Simulation summary

When the aqueous cleavage of the Al-N bond of Al(OH)2(H2O)-NHAl(OH)2(H2O) (a cluster model of AlN) by two HF (3 further explicit waters, etchant at 1 mol/L, its parts already together, a path on which the metal first binds the new group) is calculated with PBE0-D3(BJ)/SMD//B3LYP-D4 (remark: this method missed its lab check; the change with temperature is unreliable; rough, as its top isn't a saddle; the metal has fewer neighbors than in many solids, so may react far more easily than its film; the metal may hold too few waters; ωB97M-V's barriers on metals are below measured ones; forms with a further bridge, which can be much lower, were left out), the lg(k/s⁻¹) per bond from Eyring theory at 80 °C and c(preassociated etchant) = 1 mol/L is 5.0.